{"formula": "Sn substituting for Ni at the Σ9 (221)[1-10] symmetric tilt grain boundary in CsCl-type NiAl", "case": "1.35 solute atoms per nm²", "xc": "GGA-PBEsol", "remark": "not checked against measurements; a lower structure may exist", "E_seg (best site, relative to the matching site in bulk NiAl, negative if bound) [eV]": -1.79}
{"formula": "silicon (100) surface in the 2×1 reconstruction with one hydrogen atom at each end of every dimer", "case": "etch step H2O2(g) → H2O (near the surface, with no covalent bond to it) + O (on the site's neighbour Si and a further Si), with the surface's Si-Si parted (the first reaction of H2O2 near the Si-Si back bond of (*Si)2(*SiH)SiH; biaxially strained by +2%), 1.23 nm² cell", "xc": "rev-vdW-DF2//r2SCAN+rVV10", "remark": "not checked against measurements", "adsorption energy of the pre-reaction complex (negative if exothermic) [eV]": -0.30, "product energy relative to the separated reactants [eV]": -4.82}
{"formula": "pseudomorphic Si0.5Ge0.5 layer on the Si(001) substrate", "case": "Ge atom (bonded to 4 Si at 2.40 to 2.60 Å; 3.6 Å from the defect's centre; 0.9 Å into the Si0.5Ge0.5 from the interface) at a Si vacancy (charge -2; 3.5 Å into the Si0.5Ge0.5 from the interface) in a stack", "xc": "r2SCAN ΔSCF on HSE06 geometries", "remark": "atoms' shifts narrowly missed their lab check; one small model of the interface", "defect-induced shift in the Ge 2p binding energy of the same atom [eV]": -0.83}
{"formula": "Si diffusion along the (11-22)[1-100] symmetric tilt grain boundary in hcp Ru", "xc": "GGA-PBEsol", "remark": "the same calculation in r2SCAN missed its lab check", "E_segr vs the solute in its ground-state site in bulk Ru (<0 = bound) [eV]": -0.35}
{"formula": "solid Ca(C9H10BN6)2 (C9H10BN6 has SMILES c1cnn([BH-](n2cccn2)n2cccn2)c1)", "case": "molecular crystal, space group P21/c, 4 formula units per primitive cell, hypothetical packing copied from the Sr analogue", "xc": "rev-vdW-DF2", "remark": "this method missed its lab check on differences between like compounds; this functional's sublimation energies depend on the pseudopotentials", "latent heat of sublimation at 298 K [kJ/mol]": 151.1}
{"formula": "wurtzite ZnO", "sg": "P63mc", "case": "V on Zn's site, charge +1, 2 unpaired electrons, no free-carrier scattering, averaged over directions", "xc": "HSE06 (partly with r2SCAN force constants) + T-matrix and Boltzmann transport", "remark": "the same calculation in r2SCAN missed its lab check on dopants that give free carriers; the defect's scattering is probably a little low; leaves out scattering by the defect's spin or reorientation", "defect concentration for a 10% reduction in lattice thermal conductivity at 300 K [cm⁻³]": 1.2e+20}
{"formula": "polar orthorhombic ZrO2 (space group 29) with cation-site Zn at 3.12% and compensating O vacancies on 1.56% of the O sublattice", "case": "(001) film at +2% biaxial strain, one quasi-random Zr31ZnO63 cell, uniform polarization reversal with the polar and spacer layers swapping roles", "xc": "r²SCAN", "remark": "not checked against measurements", "ferroelectric switching barrier [meV per formula unit]": 12.6, "ΔE between final and initial polarization states, E_final − E_initial, with dopants kept on their original sites [meV per formula unit]": 10.6, "half of the polarisation reversal 2P_s along the c-axis [μC/cm²]": 37.8}
{"formula": "α-alumina", "case": "Hf-La pair (Hf_Al–La_Al), in its lowest form at each charge", "xc": "DD-r2SCAN", "remark": "not checked against measurements", "relaxation volume in charge state -1 with the Fermi level at the valence band maximum [Å3]": 33.4, "relaxation volume in charge state -1 with the Fermi level at the conduction band minimum [Å3]": 25.3}
{"formula": "SiF2N(CH3)2(ads) → SiFN(CH3)2(ads) + F(ads) on Si-terminated Mo5Si3(110)", "xc": "rev-vdW-DF2", "transition-state Si–F bond length for the bond being broken [Å]": 1.78, "magnitude of the TS imaginary frequency with the slab atoms held fixed [cm^-1]": 82, "Bader charge on the adsorbate in the transition state (net) [e]": -0.42, "ZPE correction to the forward barrier [eV]": -0.06}
{"formula": "Ti(CH3)Cl3 adsorbed on the N(CH3)2-precovered, Si-terminated C54-TiSi2(111) surface (3.7 N(CH3)2/nm²)", "case": "1.36 nm² cell", "xc": "r2SCAN+rVV10//rev-vdW-DF2", "remark": "the same calculation in rev-vdW-DF2 missed its lab check on clean surfaces; an adsorbed state may be short-lived; it binds differently on the clean surface", "shift in adsorption energy vs. the clean surface (positive if weaker) [eV]": 0.49}
{"formula": "interstitial O near the interface of SiO2 on Si0.5Ge0.5(001) strained to Si", "case": "8.6 Å into the Si0.5Ge0.5 from interface 1, bonded to 2 Si at charge 0", "xc": "HSE06", "remark": "one site in one model", "total spin moment in charge state 0 [μ_B]": 0.00, "d(O–Si), shortest bond of the O atom, q = 0 [Å]": 1.610, "IAO charge of the O atom, charge state 0 [e]": -0.91}
{"formula": "2×1-reconstructed Ge(001), otherwise H-terminated", "case": "reaction SiHCl3(g) → SiHCl2* + Cl* (dissociative adsorption; SiHCl2 goes to the Ge atom and Cl to the B atom) at the two atoms of one dimer (bare Ge and bare B), 2.56 nm² cell", "xc": "RPBE//r2SCAN+rVV10", "remark": "r2SCAN+rVV10 missed its lab check on barriers; its electronic state is in doubt", "reverse activation barrier Ea(rev) [eV]": 1.36}